DFT results

crystal & space group & system & theory & result \\
\hline
cesium protactinium sulfide (CsPa₂S₆) & P4/mmm & - & r2SCAN+rVV10, from the optical spectrum & Drude plasma frequency 2.31 eV \\
palladium gold telluride (PdAuTe₄) & P2/m & - & r2SCAN+rVV10 & magnetization M 0.00 μ_B/atom \\
Ca₄IP₂ & R3̄m & - & r2SCAN & mass density 2.58 g/cm³; formation energy ΔEcp relative to the most competing phases 50 meV per atom; atomisation energy per atom 3.71 eV/atom; DOS at EF 0.19 per eV per atom \\
YCuOS & Cmme & - & r2SCAN+D4 & formation energy ΔEcp relative to the most competing phases 65 meV per atom \\
BBaH₅ & R3m & - & r2SCAN & magnetization M 0.00 μ_B/atom \\
lithium beryllium zinc phosphide (LiBe₂Zn₂P₃) & R3̄m & - & r2SCAN & formation energy per atom -0.40 eV/atom \\
ScNb4GaSi3 & P21 & - & r2SCAN & formation energy per atom -0.73 eV/atom \\
copper gallium aluminum selenide (Cu₂GaAlSe₄) & I4̄ & - & HSE06 & calculated smallest direct gap 1.78 eV \\
F₆H₃N & P1 & gap: HSE06 & the Bethe-Salpeter equation (on r2SCAN's bands) & S1 exciton binding energy (BSE) 5.502 eV; splitting between the lowest singlet and the lowest bright exciton 0.000 meV; total oscillator strength per unit volume of the lowest-energy bright exciton 0.28 per nm³; lowest bright exciton oscillator strength for optimally polarised light 0.8 per nm³; E(S1) − E(T1) 1857.6 meV \\
cesium palladium arsenide (CsPd₂As₂) & C2/m & - & r2SCAN & intrinsic (phonon-limited) resistivity along the easy transport direction at 300 K 29.82 uOhm cm; electrical resistivity anisotropy ratio (max/min) 34.58; electrical resistivity due to phonon scattering at 77 K, calculated with Ziman's formula and the r2SCAN functional 10.06 uOhm cm; temperature coefficient of the phonon-limited resistivity at 300 K in r2SCAN 0.35 % per K; r2SCAN Drude scattering time τ at 300 K 9.2 fs; plasma energy ħω_p (r2SCAN) 3.18 eV \\
Ba2BiBrCl6 & Immm & - & r2SCAN, of the electrons alone & birefringence 0.081; refr. index 2.038 \\
Al₂BC & R3̄m & - & PBEsol, Reuss's bound at 300 K & Reuss-averaged bulk modulus at 300 K (PBEsol) 151 GPa \\
lanthanum copper silver iodide (La₂CuAgI) & P6̄m2 & - & r2SCAN+rVV10 & magnetization M 0.00 μ_B/atom \\
sodium hydride (NaH) & Fm3̄m & - & HSE06 & calculated VBM–CBM gap 4.83 eV \\
D019 Ti3Ga & P63/mmc & - & r2SCAN & bulk resistivity at room temperature 51.7 uOhm cm \\
radium palladium germanide (RaPd₂Ge) & Pmmn & - & r2SCAN & V/N 24.5 Å³ per atom \\